r²SCAN predicts that cubic F₆GeZn (Fm3̄m) (remark: has imaginary modes; without LO-TO splitting) has an ω_max(Γ) of 699 1/cm. r²SCAN predicts that Li4RhSbO6 (C2) (remark: without LO-TO splitting) has an ω_max(Γ) of 622 1/cm. r²SCAN predicts that monoclinic IrN₂ (P2₁/c) (remark: without LO-TO splitting) has an ω_max(Γ) of 881 1/cm. r²SCAN gives hexagonal NaNbSSe (P6₃mc) (remark: without LO-TO splitting) an ω_max(Γ) of 390 1/cm.